Simulation summary

At the SOGGA11 level, BaSr2La3N3O3 (Cm) (remark: doubtful: it includes the strain energy of another functional's geometry) shows an energy of mixing from BaLaNO and SrLaNO in the R3m structure of 1.183 meV/atom.